{"formula": "(100)-oriented Co₈Fe surface", "sg": "I4/mmm", "case": "11.1 Å thick film", "xc": "HSE06", "calculated electronic band gap [eV]": 0.00}
{"formula": "(100)-oriented InAu₂Pd surface", "sg": "I-4m2", "case": "10.3 Å thick film", "xc": "OFR2", "calculated electronic band gap [eV]": 0.00}
{"formula": "(110)-oriented Ga₅CuCo₄ surface", "sg": "P4/mmm", "case": "4.0 Å thick film", "xc": "r2SCAN", "calculated electronic band gap [eV]": 0.00}
{"formula": "Co₃MnB₂", "sg": "Fmm2", "xc": "PBEsol+DMFT", "calculated electronic band gap [eV]": 0.00}
{"formula": "Ag₂PdBa", "sg": "R-3m", "xc": "HSE06", "calculated electronic band gap [eV]": 0.00}
{"formula": "Sn₂AlCu₇Pd₂", "sg": "Imm2", "xc": "HSE06", "calculated electronic band gap [eV]": 0.00}
{"formula": "(11-20)-oriented GaPdSrBa surface", "sg": "R3m", "case": "4.4 Å thick film", "xc": "PBEsol", "calculated electronic band gap [eV]": 0.00}
{"formula": "MgLa3Al", "sg": "Cmcm", "case": "(001) surface, 8.2 Å film", "xc": "HSE12", "calculated electronic band gap [eV]": 0.00}
{"formula": "ZnAlGaSe2S2", "sg": "P222", "xc": "HSE06", "calculated electronic band gap [eV]": 2.81}
{"formula": "SrZn2Sn2", "sg": "P21/m", "xc": "HSE06", "calculated electronic band gap [eV]": 0.00}
{"formula": "NiHfSc", "case": "(001) film, film thickness ~8 Å, plane indexed on the ordered lattice, Lu replacing the outermost Sc atoms", "xc": "TASK", "calculated electronic band gap [eV]": 0.00}
{"formula": "HfSc₃O", "sg": "Cm", "xc": "HSE06", "calculated electronic band gap [eV]": 0.00}
{"formula": "Ir₃Ti₄", "case": "(10-10) film, t ≈ 13 Å, outermost Ti atoms replaced with Nb", "xc": "HSE06", "calculated electronic band gap [eV]": 0.00}
{"formula": "Al₃Ga₂InP₆", "sg": "R3", "xc": "MN15-L", "calculated electronic band gap [eV]": 1.98}
{"formula": "CuPt₂", "sg": "I4₁/amd", "xc": "HSEsol+SOC", "calculated electronic band gap [eV]": 0.00}
{"formula": "(11-20)-oriented Ni₂SrGe surface", "sg": "R-3m", "case": "6.1 Å thick film", "xc": "HSE06", "calculated electronic band gap [eV]": 0.00}
{"formula": "Ba₂N₂Cl", "sg": "C2/c", "xc": "HSE06", "calculated electronic band gap [eV]": 0.00}
{"formula": "NiIr₂W₃", "sg": "Amm2", "xc": "HSE06", "calculated electronic band gap [eV]": 0.00}
{"formula": "(101)-oriented Ag₄RhSc₅ surface", "sg": "P4/mmm", "case": "9.7 Å thick film", "xc": "HSE06", "calculated electronic band gap [eV]": 0.00}
{"formula": "(10-11)-oriented Ca₂SF₂ surface", "sg": "P-3m1", "case": "9.0 Å thick film", "xc": "PBEsol", "calculated electronic band gap [eV]": 1.12}
{"formula": "Zr2NbBi", "sg": "P4/mmm", "case": "(110) surface, 10.4 Å film", "xc": "HSE06", "calculated electronic band gap [eV]": 0.00}
{"formula": "(10-10)-oriented ZnTi₂N MAX phase surface", "case": "12.9 Å thick film", "xc": "HSE06", "calculated electronic band gap [eV]": 0.00}
{"formula": "Hg5SeTe4", "sg": "I-4", "case": "(100) surface, 5.1 Å film", "xc": "HSE06", "calculated electronic band gap [eV]": 2.51}
{"formula": "Hf2Zr3C2N3", "sg": "I4/mmm", "case": "(110) surface, 4.6 Å film", "xc": "HSE12s", "calculated electronic band gap [eV]": 0.00}